Calculations on hexagonal ordered PtTe1.5S0.5 (P63mc) with r2SCAN+rVV10 yield a shear elastic modulus of 26 GPa and a Young's modulus E of 66 GPa. With r2SCAN, we obtain for monoclinic Cs2Na2SnSi11As8P4 (Pm) a bulk modulus B of 29 GPa. With HSE06, we obtain for orthorhombic zinc antimonite (Pbcm) a computed energy gap of 3.1 eV. Calculations on the (001) surface plane of monoclinic Co9Ga8Sb2 (C2/m) with r2SCAN yield a workfunction of 4.4 eV. With r2SCAN+rVV10, we obtain for cubic germanium disulphide (Fd-3m) a magnetization M of 0.0 μ_B/atom. Calculations on rhombohedral WMn3Si4 (R3) with r2SCAN yield a bulk modulus B of 162 GPa. Calculations on hexagonal Sr3InN3 (P63/m) with r2SCAN yield a density ρ of 4.87 g/cm^3, an energy relative to the most stable decomposition products of 71 meV atom⁻¹ and an atomization energy per atom of 3.77 eV per atom. With r2SCAN, we obtain for the (031) surface plane of triclinic CuGe12Si16P3 (P1) (remark: may be polar) a surface energy γ of 1.2 J/m^2.